When TlCu4Au3O12 (#204) is calculated with DFT (r2SCAN), the formation energy is -0.46 eV per atom.